DFT results

Formula  Space group  System  Theory  Result
Ti3IrSi4  Pm  -2.25% uniaxial strain along [100], other dimensions held  DFT (r2SCAN)  average nearest-neighbor distance 2.446 angstrom; minimum first-shell coordination distance d_min of Si 2.394 angstrom; d_max from Si to its first coordination shell 2.694 angstrom
WTe₂ (tungsten ditelluride)  -  2D sheet, uniaxial strain εyy = +1.6%, y in-plane and ⊥ shortest lattice vector  r²SCAN+rVV10  ionization potential 4.91 eV
ZrNbB4  P6/mmm  on the lattice of TiNbB4  DFT (r2SCAN)  average nearest-neighbor distance 1.982 angstrom; average Zr-site bond length (12 nearest neighbors) 2.443 angstrom
CdHgZnTe₃  No. 156  +1.6% [11-20] uniaxial strain  PET-OMAD-S (machine-learned potential)  strain-induced change in total energy 1.046 meV per atom; tension-positive uniaxial stress 0.653 GPa
Se (selenium)  No. 221  (001) biaxial strain, ε∥ = +3.6%, ε⊥ = 0  DFT (PBEsol)  average nearest-neighbor distance 2.786 angstrom; minimum first-shell coordination distance d_min of Se 2.786 angstrom; d_max from Se to its first coordination shell 2.886 angstrom
ordered Ga₀.₆Al₀.₄As  No. 160  -  DFT (r2SCAN)  volume per atom 22.8 Å3/atom
Cd₃SSeTe  No. 156  under biaxial strain of -1.5% in the (0001) plane  DFT (r2SCAN)  volume per atom 29.2 Å3/atom
AgAuPdSn  No. 6  -  vdW-DF-cx  N(E) within ~0.2 eV of EF 0.390 states/eV per atom
HfAu2  I4/mmm  at 8 GPa  DFT (PBE)  lowest zone-centre optic mode frequency (negative when imaginary) 115.5 1/cm
hcp yttrium  No. 194  -  DFT (PBE)  N(E) within ~0.2 eV of EF 1.986 states/eV per atom; average band velocity magnitude at EF 2.573 10⁵ m/s; direction-averaged ωp 3.941 eV; Drude ħω_p (ab-plane component) 3.290 eV; bare c-axis plasma frequency ωp,c 4.994 eV; direction-averaged ρλ 10.38 10⁻¹⁶ Ω m²
TiSiO₄ (titanium orthosilicate)  No. 65  +3% [001] uniaxial strain  DFT (r2SCAN)  theoretical Eg^dir 1.607 eV
PtCu₄  No. 166  -  DFT (r2SCAN)  N(E) within ~0.2 eV of EF 0.322 states/eV per atom